Calculated properties

We ran r2SCAN meta-GGA on O interstitial (O_i) near the interface, m-ZrO2(001) on a-SiO2 (4.1 Å from interface 1 in a-SiO2, bonded to 2 Si for q = 0 and to 2 Si for q = -2) (remark: one site in one model; a metastable level in HSE06; the defect moves or rebonds away from this site; the same calculation in HSE06 missed its lab check) and found that its CTL (0/-1) relative to the m-ZrO2 VBM is 2.66 eV.